{"compound": "(101)-oriented tetragonal Na2InBi5 surface", "space_group": "I4/mmm", "method": "r²SCAN+rVV10", "surface energy per unit area [J m⁻²]": 0.40}
{"compound": "(10-17)-oriented rhombohedral Bi3AsTe3S3 surface", "space_group": "R3m", "method": "r²SCAN+rVV10", "surface energy per unit area [J m⁻²]": 0.42}
{"compound": "(021)-oriented orthorhombic SrLa2O4 surface", "space_group": "Cmce", "method": "r²SCAN", "remark": "perhaps lowered by a distortion", "surface energy per unit area [J m⁻²]": 0.65}
{"compound": "(111)-oriented orthorhombic YInSn2 surface", "space_group": "Cmmm", "method": "r²SCAN", "surface energy per unit area [J m⁻²]": 0.75}
{"compound": "tetragonal Li2CN2 (lithium carbodiimide)", "space_group": "I4/mmm", "system": "(101) face", "method": "r²SCAN", "surface energy per unit area [J m⁻²]": 0.37}
{"compound": "Ta2Mo2C3", "space_group": "C2/m", "system": "(001) surface", "method": "r²SCAN", "surface energy per unit area [J m⁻²]": 2.35}
{"compound": "(10-11)-oriented hexagonal InZr3N2 surface", "space_group": "P6_3/mmc", "method": "r²SCAN", "surface energy per unit area [J m⁻²]": 1.66}
{"compound": "(100)-oriented tetragonal BeCdSn2P4 surface", "space_group": "I-4", "method": "r²SCAN", "surface energy per unit area [J m⁻²]": 0.84}
{"compound": "(101)-oriented orthorhombic ZrNbSi surface", "space_group": "Pnma", "method": "r²SCAN", "surface energy per unit area [J m⁻²]": 2.22}
{"compound": "MnNi5", "space_group": "Cmmm", "system": "(151) surface", "method": "r²SCAN", "surface energy per unit area [J m⁻²]": 2.44}
{"compound": "MgZn3O4", "space_group": "Pmn21", "system": "(010) surface", "method": "r²SCAN+rVV10", "surface energy per unit area [J m⁻²]": 1.32}
{"compound": "(101)-oriented tetragonal LiCd2InTe4 surface", "space_group": "I-42m", "method": "r²SCAN+rVV10", "surface energy per unit area [J m⁻²]": 0.45}
{"compound": "(001)-oriented tetragonal Zn2SiSe4 surface", "space_group": "I-4", "method": "r²SCAN+rVV10", "surface energy per unit area [J m⁻²]": 0.63}
{"compound": "(20-21)-oriented hexagonal Hf2ZnN surface", "space_group": "P6_3/mmc", "method": "r²SCAN+rVV10", "surface energy per unit area [J m⁻²]": 2.09}
{"compound": "(112)-oriented tetragonal LiTiGa6 surface", "space_group": "P4/mmm", "method": "r²SCAN", "surface energy per unit area [J m⁻²]": 0.72}
{"compound": "(100)-oriented tetragonal Ba4LaO5 surface", "space_group": "I4", "method": "r²SCAN", "surface energy per unit area [J m⁻²]": 0.52}
{"compound": "BaGa2GeSe6", "space_group": "P1", "system": "(110) surface", "method": "r²SCAN", "surface energy per unit area [J m⁻²]": 0.39}
{"compound": "AgInSeS", "space_group": "I212121", "system": "(102) surface", "method": "r²SCAN", "surface energy per unit area [J m⁻²]": 0.42}
{"compound": "(20-1)-oriented monoclinic V5C2 surface", "space_group": "C2/m", "method": "r²SCAN", "surface energy per unit area [J m⁻²]": 2.99}
{"compound": "(112)-oriented tetragonal SrCdF4 surface", "space_group": "I4_1/a", "method": "r²SCAN", "surface energy per unit area [J m⁻²]": 0.42}
{"compound": "(01-13)-oriented trigonal Y5N4 surface", "space_group": "P-3m1", "method": "r²SCAN", "surface energy per unit area [J m⁻²]": 1.04}
{"compound": "(130)-oriented orthorhombic Tl2Se2S surface", "space_group": "Cmc2_1", "method": "r²SCAN+rVV10", "surface energy per unit area [J m⁻²]": 0.32}
{"compound": "NdSb3Te6", "space_group": "R-3m", "system": "(0001) surface", "method": "r²SCAN+rVV10", "surface energy per unit area [J m⁻²]": 0.15}
{"compound": "(210)-oriented orthorhombic NbCoSi surface", "space_group": "Pnma", "system": "no spin", "method": "r²SCAN", "surface energy per unit area [J m⁻²]": 2.68}
{"compound": "(11-1)-oriented X2-lutetium orthosilicate surface", "space_group": "C2/c", "method": "r²SCAN", "surface energy per unit area [J m⁻²]": 1.32}
{"compound": "(111)-oriented tetragonal Y4Pd3Ga16 surface", "space_group": "P4/mmm", "method": "PBEsol", "surface energy per unit area [J m⁻²]": 1.12}
{"compound": "(110)-oriented cubic NbMnCo4 surface", "space_group": "F-43m", "method": "r²SCAN", "surface energy per unit area [J m⁻²]": 2.65}
{"compound": "LaRhIn5", "space_group": "P4/mmm", "system": "(113) surface", "method": "r²SCAN", "surface energy per unit area [J m⁻²]": 0.94}
{"compound": "Mg4NiIn", "space_group": "P4/mmm", "system": "(103) surface, no spin", "method": "r²SCAN", "surface energy per unit area [J m⁻²]": 0.74}
{"compound": "(111)-oriented orthorhombic cadmium diphosphide surface", "method": "r²SCAN", "remark": "may be polar", "surface energy per unit area [J m⁻²]": 0.69}
{"compound": "(221)-oriented cubic W3Ni2N surface", "space_group": "P4_132", "system": "no spin", "method": "r²SCAN", "surface energy per unit area [J m⁻²]": 3.06}
{"compound": "CaZnSn2As4", "space_group": "I-4", "system": "(101) surface", "method": "r²SCAN+rVV10", "surface energy per unit area [J m⁻²]": 0.58}